First-principles data

formula & symmetry & case & functional & average binding energy E_b of N in the voids of the host lattice [eV/atom] & relative volume change on filling with nitrogen [%] & decomposition energy after filling with nitrogen (negative if stable) [meV/atom] & absolute value of the volume change per inserted nitrogen atom [Å3] & average binding energy of inserted N [eV] \\
\hline
V3Ga & Fm-3m, no. 225 & element: N & r2SCAN & 1.87 & 10.1 & 181 & 5.6 & 1.87 \\